- HgCa2 (Pnma): r2SCAN+rVV10 energy of formation -0.45 eV per atom [expt.: formation enthalpy -120 kJ/mol (298 K, Knudsen effusion mass spectrometry)]
- CeHf3O8 (P-1): r2SCAN energy of formation -3.72 eV per atom
- WK2O4 (C2/m): r2SCAN+rVV10 energy of formation -2.39 eV per atom [expt.: formation enthalpy -1581 kJ/mol, or -2.341 eV/atom]
- CuSi15B8P8 (C2): r2SCAN energy of formation -0.13 eV per atom
- In16BiAs15 (I-43m): r2SCAN+rVV10 energy of formation -0.33 eV per atom
- Mg3NiO4 (Pm-3m): r2SCAN+U+rVV10 energy of formation -2.61 eV per atom
- V3ZrO9 (P-1): r2SCAN+U energy of formation -2.67 eV per atom
- Mo10Tl3O30 (C2/m): r2SCAN energy of formation -2.00 eV per atom
- Sr2GeS4 (Ama2): r2SCAN energy of formation -1.64 eV per atom
- SnPb2O6 (C2/c): r2SCAN energy of formation -1.14 eV per atom
- SnGaCuSe4 (I-4): r2SCAN energy of formation -0.51 eV per atom
- GaKTe2 (I-42d): HSE06+D3 energy of formation -0.76 eV per atom
- Zn3RhMg2 (R-3m): r2SCAN energy of formation -0.40 eV per atom
- Al7SbSi16O48 (P1): r2SCAN+rVV10 energy of formation -2.86 eV per atom
- ordered HgTe0.75Se0.25 (I-42m): r2SCAN+rVV10 energy of formation -0.17 eV per atom
- SnGa2ZnN4 (I-42m): r2SCAN energy of formation -0.35 eV per atom
- ordered As2Te0.75S2.25 (P-1): HSE06+D3 energy of formation -0.05 eV per atom
- Bi3AsSe3 (R3m): r2SCAN energy of formation -0.29 eV per atom
- CdSe (Fm-3m): r2SCAN energy of formation -0.66 eV per atom [expt.: CdSe (α, P63mc): formation enthalpy -143.1 kJ/mol (298 K)]
- Ir4TaMg3 (P4/mmm): r2SCAN energy of formation -0.62 eV per atom
- La4Mg3O9 (Cc): r2SCAN energy of formation -3.21 eV per atom
- schreibersite (NiFe2P): r2SCAN energy of formation -0.32 eV per atom
- Ag8Bi7GaF32 (C2/m): r2SCAN0 energy of formation -2.18 eV per atom
- ZnCu2O4 (I4_1/amd): HSE06 energy of formation -0.70 eV per atom